First-principles data

Calculations on interstitial Ir in beta-Si3N4 (P63/m) (charge 0, spin 1/2, about C1 symmetry, nucleus: Ir with 3 N at 2.23 to 2.43 Å and 1 Si at 2.34 Å, part of the defect and with the most spin) with HSE (remark: transition-metal guests' couplings missed their lab check; the orbital term is left out, and may be large; the isotropic part lacks core polarization; in a test radical the isotropic part was over 25% off the all-electron value) yield an anisotropic ¹⁹³Ir hyperfine constant b (A∥ = a + 2b) of -14.4 MHz.
Calculations on Ir<sub>i</sub> in α-Al<sub>2</sub>O<sub>3</sub> (R-3c) (charge -2, spin 1/2, about C1 symmetry, nucleus: Ir with 4 Al at 2.21 to 2.53 Å and 4 O at 2.28 to 2.51 Å, part of the defect and with the most spin) with HSE (remark: transition-metal guests' couplings missed their lab check; a lower, rearranged state exists; the orbital term is left out, and may be large; the isotropic part lacks core polarization; in a test radical the isotropic part was over 25% off the all-electron value) yield an anisotropic ¹⁹³Ir hyperfine constant b (A∥ = a + 2b) of 9.76 MHz.
With DD-PBE0 on HSE06 geometries, we obtain for Ir<sub>Si</sub> in 4H-CSi (P6<sub>3</sub>mc) (4H polytype, charge -1, spin 1, on the hexagonal site of Si, about Cs symmetry, nucleus: Ir with 4 C at 2.01 to 2.08 Å, part of the defect and with the most spin) (remark: transition-metal guests' couplings missed their lab check; the ground state is unsure; the orbital term is left out, and may be large; the isotropic part lacks core polarization) an anisotropic ¹⁹³Ir hyperfine constant b (A∥ = a + 2b) of -12.7 MHz.
With DD-PBE0 on HSE06 geometries, we obtain for Ir<sub>i</sub> in α-quartz O<sub>2</sub>Si (charge 0, spin 1/2, about C1 symmetry, nucleus: Ir with 2 O at 1.97 to 2.11 Å and 1 Si at 2.25 Å, part of the defect and with the most spin) (remark: transition-metal guests' couplings missed their lab check; the orbital term is left out, and may be large; the isotropic part lacks core polarization) an anisotropic ¹⁹³Ir hyperfine constant b (A∥ = a + 2b) of -12.4 MHz.